| compound | symmetry | case | method | remark | result |
|---|---|---|---|---|---|
| a-GaZnO (Ga:Zn = 2:1) | - | O atom (bonded to 3 Ga at 1.85 to 1.90 Å), defect-free, quenched sample 6 | HSE06 on r2SCAN geometries | such values missed their lab check; a learned potential made the glass | ¹⁷O quadrupole coupling constant (C_Q) 5.89 MHz |
| crystalline GaP (F-43m) containing 6.25 Ge_P impurities per hundred P sites (1.5×10²¹ cm⁻³) | - | periodic array of neutral dopants, at the undoped r2SCAN lattice, no spin-orbit coupling | TASK on r2SCAN geometries | not checked against measurements | Fermi level position below the VBM in a rigid-band model of the undoped host with the same number of holes 0.356 eV; electronic density of states at EF from the undoped band structure, held rigid with the same number of valence band holes 6.9e+21 per eV per cm³ |
| monoclinic ZrO2 | P21/c | Nb on Zr's site next to a vacancy of O, charge +1, on the O site with 3 Zr at 2.05 to 2.16 Å | r2SCAN | the vacancy's electrons may be shared out unevenly | Bader partial charge q on one zirconium atom lying 4.1 Å from the defect center 2.67 e |
| AlHF* → AlH* + F* over the clean Al-terminated D023-ZrAl3(110) surface | - | - | harmonic transition-state theory on r2SCAN+rVV10//rev-vdW-DF2 | the same calculation in rev-vdW-DF2 missed its lab check on barriers | 200 °C forward rate constant, log10(k/s⁻¹) 8.0; 300 °C forward rate constant, log10(k/s⁻¹) 8.9; 400 °C forward rate constant, log10(k/s⁻¹) 9.6; 300 °C reverse rate constant per site at unit coverages, log10(k/s⁻¹) 9.2 |